DFT results

CuAl2 in I4/mcm, randomly placed Si atoms on Al sites, 6.2 per 100 lattice sites, or 9% of the Al sites by PBEsol → root-mean-square displacement of atoms from their ideal lattice positions 0.05 Å, maximum principal strain across cells, referenced to the volume-matched perfect crystal, with an uncertainty of up to 2 percentage points 1.0 %
Rh in Fm-3m, No. 225, germanium atoms randomly occupying rhodium lattice sites, concentration of 5.8 per 100 host sites by PBEsol → root-mean-square displacement of atoms from their ideal lattice positions 0.03 Å, maximum principal strain across cells, referenced to the volume-matched perfect crystal, with an uncertainty of up to 2 percentage points 0.2 %